Calculated properties

formula & symmetry & system & theory & remark & result \\
\hline
tetragonal ordered Ge₀.₂₅Si₀.₇₅ & P4̄m2, no. 115 & Pd_Ge, atomically ordered alloy & DD-RSH-CAM & less sure for a partly filled d or f shell; a charge may not be stable; this method missed its lab check & transition level below conduction band (0/-1) 0.02 eV \\
hydrogen interstitial (H_i) in a-In-Si-Zn-O with In:Si:Zn = 3:1:2 & - & independent structural model 4 with 145 atoms & DFT-HSE06 & a learned potential made the glass; not checked against measurements; the RPA puts such levels lower in energy & transition level below conduction band (+1/-1, between each charge's most stable site, counting only the hydride at -1) -0.69 eV; transition level below conduction band (+1/-1, between each charge's most stable site) -0.48 eV \\
V_O+H complex in a-InWO with In:W = 14:1 & - & averaged over sites & DFT-HSE06 & a learned potential made the glass; not checked against measurements; the RPA puts such levels lower in energy; single trapped electrons weren't searched, and may be lower in hybrids; some of its traps are shallow in r2SCAN, and may ionise in a larger cell; leaves out sites that trap nothing; at some sites another trap is over 1 eV lower & transition level below conduction band (+1/-1) -1.17 eV; transition level below conduction band (+1/-1, after any downhill hop at each charge) -1.25 eV \\
N occupying the oxygen site in amorphous 2:2:1 In-Ga-Zn oxide & - & site: O, original bonds: O–Ga 1.86 Å, O–Ga 1.92 Å, O–In 2.17 Å & DD-PBE0 & a learned potential made the glass; not checked against measurements, and a related check on crystals missed; one site in one model & transition level below conduction band (+1/-1) 1.36 eV \\
H at an interstitial site in amorphous In-Si oxide (In:Si = 14:1 at. ratio) & - & averaged over samples & HSE06 (relaxed in HSE06) & a learned potential made the glass; not checked against measurements; the RPA puts such levels lower in energy & transition level below conduction band (+1/-1, between each charge's most stable site, counting only the hydride at -1) -1.31 eV \\
V_O–H complex, with one H inside the vacancy, in a-InGaSnZnO (In:Ga:Sn:Zn = 2:1:1:2) & - & averaged over sites & DFT-r2SCAN & a learned potential made the glass; not checked against measurements; the RPA puts such levels lower in energy; some of its traps are shallow in r2SCAN, and may ionise in a larger cell; at some sites another trap is over 1 eV lower & transition level below conduction band (+1/-1) -0.98 eV; transition level below conduction band (+1/-1, after any downhill hop at each charge) -1.03 eV \\
oxygen interstitial (O_i) in a-In-Ga-Zn-O with In:Ga:Zn = 1:1:4 & - & where, in charge state 0, a peroxide bond joins an O lying 2.00 Å from Zn and 2.20 Å from In to an O lying 1.97 and 1.99 Å from two Zn atoms & DD-PBE0 & a learned potential made the glass; not checked against measurements, and a related check on crystals missed; one site in one model; includes a lasting rearrangement of the glass & transition level below conduction band (0/-2) 1.35 eV; transition level above valence band (0/-2) 1.95 eV \\
hydrogen interstitial (H_i) in a-In-W-Zn-O with In:W:Zn = 3:1:2 & - & independent structural model 1 with 155 atoms & HISS & a learned potential made the glass; not checked against measurements & transition level below conduction band (+1/-1, between each charge's most stable site, counting only the hydride at -1) 0.09 eV; transition level below conduction band (+1/-1, between each charge's most stable site) 0.19 eV \\
tetragonal SnO & - & Na_Sn & DD-RSH-CAM + a hydrogenic model with r2SCAN's band mass & an unsure finite-size correction; the host's gap may be too wide; this method missed its lab check & transition level below conduction band (0/-1) 0.45 eV \\
O at an interstitial site in amorphous Ga-Zn oxide (Ga:Zn = 2:1 at. ratio) & - & at a site where it rests at charge 0 as a peroxide ion, with O bonded to Ga at 1.95 Å, Zn at 2.03 Å, Ga at 2.03 Å, and O bonded to Ga at 1.99 Å, Zn at 2.22 Å & DD-PBE0 & a learned potential made the glass; not checked against measurements, and a related check on crystals missed; a single hole may be bound too weakly; one site in one model; includes a lasting rearrangement of the glass; a lower form of another sort isn't counted & transition level below conduction band (-1/-2) 3.05 eV; transition level above valence band (-1/-2) 1.45 eV \\
substitutional In on the W site in freestanding 2H-WS₂ monolayer & - & - & r2SCAN+rVV10 & such values missed their lab check & transition level below conduction band (-1/-2) -0.19 eV \\
N-for-O substitution in amorphous In-Zn oxide with 1 In to every 2 Zn & - & originally four-coordinate O site, 1.94 Å to Zn, 2.17 Å to In, 2.17 Å to In, 2.32 Å to Zn & HSE06 (relaxed in HSE06) & a learned potential made the glass; not checked against measurements, and a related check on crystals missed; one site in one model; includes a lasting rearrangement of the glass & transition level below conduction band (+1/0) 0.99 eV; transition level below conduction band (0/-1) 0.37 eV; transition level above valence band (+1/-1) 1.45 eV; transition level above valence band (+1/0) 1.14 eV; transition level above valence band (0/-1) 1.77 eV \\